Computed values

When Ni2AuZn(100) (I-4m2, #119) (3.7-Å-thick slab) is calculated with MGGAC, the electronic density of states near the Fermi level (within about 0.2 eV) is 0.922 states/eV per atom.